Calculated properties

Q: What does r²SCAN give for interstitial B at the (114)[1-10] symmetric tilt grain boundary in C11b MoSi2 (one solute atom per 0.81 nm²) (remark: not checked against measurements)?
A: The lowest segregation energy relative to an interstitial site in bulk MoSi2 (negative = favored) is -1.37 eV.